At the hybrid DFT (HSE06) level, AlMnSi [Pnma] shows a computed minimum direct band gap of 2.265 eV.